Computed values

compound, symmetry, functional, cell volume per atom [Å³ per atom]
GeO₈Sc₄, No. 12, rigid-ion Morse (force field), 13.0
Au₂In₃P₂Sb₃, No. 12, MACE-MPA-0 (machine-learned potential), 23.8